| Compound | Symmetry | Case | Functional | Remark | Result |
|---|---|---|---|---|---|
| AlTi$_4$N$_3$ | P6$_3$/mmc, no. 194 | calcium dopant on a titanium site (3-fold site), 12.5% Ca | AM05 | doubtful | net spin moment of the cell 0.469 μB; largest spin moment on one atom 0.094 μB |
| Al$_5$GaP$_4$As$_2$ | P3m1, no. 156 | neutral vacancy on the phosphorus sublattice (site 4 of 4), 36-atom cell | DFT (r2SCAN) | doubtful | net spin moment of the cell 1 μB |